Computed values

Task: estimate the r2SCAN meta-GGA result for Ru3Pd2Ge2Si3 (Cmmm, #65) (under 4.5 GPa).
Answer: density of states within about 0.2 eV of the Fermi level 0.274 states/eV per atom